triclinic CsAg2Fe3F12 (P1) by r2SCAN meta-GGA -> bulk modulus 28 GPa
CoPt3 (Pm-3m) by r2SCAN meta-GGA -> bulk modulus 243 GPa
rhombohedral ZrTiVMn3 (R3m) by r2SCAN meta-GGA -> largest site-resolved magnetic moment 2.93 μ_B, Js 0.47 T, absolute DOS spin polarization at EF 28 %
Ra2Mn3CuAs3Te (P4/nmm) by r2SCAN meta-GGA -> total magnetic moment per atom 0.00 μB per atom
monoclinic Nb2F (C2/m), no spin by r2SCAN meta-GGA -> mean atomic volume 15.6 Å^3/atom
monoclinic Cu5O7 (C2/c) by r2SCAN meta-GGA -> mean atomic volume 9.9 Å^3/atom
2H-BaCoO3 (P63/mmc), u: 12.0, double counting: following, kelvin: 600 by PBEsol+DMFT at 600 K with U = 12 eV, paramagnetic -> DMFT bandgap Eg in the PM phase 0.0 eV, maximum persistent local magnetic moment along one axis in the paramagnetic state (DMFT) 1.00 μ_B, largest DMFT instantaneous local moment m_inst along the spin quantisation axis 1.59 μ_B
rhombohedral Co3Si5 (R-3m), double counting: fixed, bands: r2scan, kelvin: 600 by r2SCAN+DMFT at 600 K with a fixed double counting, paramagnetic -> DMFT bandgap Eg in the PM phase 0.0 eV, mass enhancement m*/m from DFT+DMFT 1.11
triclinic Ba2CuTaTe5 (P1) by r2SCAN meta-GGA -> mass density 6.66 g cm⁻³, formation energy with respect to competing phases 211 meV per atom, crystal binding energy relative to isolated atoms 3.96 eV/atom, DOS(EF) 0.35 per eV per atom
In(OH)3 (R-3) by r2SCAN+rVV10 -> mean atomic volume 8.9 Å^3/atom
MnFe3B2 (Fmm2), double counting: fixed, bands: pbesol, kelvin: 600 by PBEsol+DMFT at 600 K with a fixed double counting, paramagnetic -> DMFT bandgap Eg in the PM phase 0.0 eV, mass enhancement m*/m from DFT+DMFT 2.61, electronic specific heat coefficient γ per formula unit from dynamical mean-field theory 88.8 mJ/(mol K²), DMFT persistent local moment 1.56 μ_B, DMFT local moment μ_loc (instantaneous) 2.46 μ_B
AuAl (P212121) by r2SCAN meta-GGA -> mean atomic volume 17.2 Å^3/atom
hcp gold (P63/mmc), no spin by r2SCAN+rVV10 -> formation enthalpy 0.00 eV/atom
hexagonal LiSrP (P-6m2) by r2SCAN meta-GGA -> modulus of rigidity 32 GPa, tensile modulus 78 GPa
cubic NaBaTiTaO6 (F-43m) by HSE06 hybrid DFT -> mean atomic volume 12.4 Å^3/atom
monoclinic MgCdZnO3 (Cc) by r2SCAN meta-GGA -> formation enthalpy -1.90 eV/atom